| Crystal | Space group | System | Functional | Remark | Result |
|---|---|---|---|---|---|
| ScNi2Al3 | P63/mmc | neutral Al vacancy (4-fold site), 48-atom cell | MVS | - | DOS near E$_{F}$ (about ±0.4 eV) 0.377 states/eV per atom |
| Sc$_{2}$NbZn | P4/mmm | molybdenum incorporated on the niobium sublattice (MoNb), 1 in every 8 substituted | LDA | doubtful: the average over energy may be far from the value at the Fermi level itself, and can even change the other way | DOS near E$_{F}$ (about ±0.4 eV) 0.990 states/eV per atom |
| CaPd$_{2}$PAs | I4mm | tin incorporated on the arsenic sublattice (SnAs), 1 in every 9 substituted | HSE06 | - | DOS near E$_{F}$ (about ±0.4 eV) 0.314 states/eV per atom |
| Ca$_{2}$PtAuN | P4/mmm | neutral platinum-on-gold antisite defect (PtAu), simulation box of 30 atoms | optB86b-vdW | - | DOS near E$_{F}$ (about ±0.4 eV) 0.422 states/eV per atom |
| CaPd$_{6}$Cu$_{6}$ | C2/m | neutral vacant palladium site (VPd) (site 2 of 3), simulation box of 26 atoms | HISS | - | DOS near E$_{F}$ (about ±0.4 eV) 0.193 states/eV per atom |
| ZrTi5C6 | P4/mmm | - | HISS | - | DOS near E$_{F}$ (about ±0.4 eV) 0.090 states/eV per atom |
| La3Cr2N6 | I4/mmm | - | PBEsol+SOC | - | DOS near E$_{F}$ (about ±0.4 eV) 0.626 states/eV per atom; largest orbital moment magnitude on any atom 0.001 μ_B |
| ordered Ge$_{0.75}$Si$_{0.25}$C | Pm | - | PBEsol | - | DOS near E$_{F}$ (about ±0.4 eV) 0.221 states/eV per atom |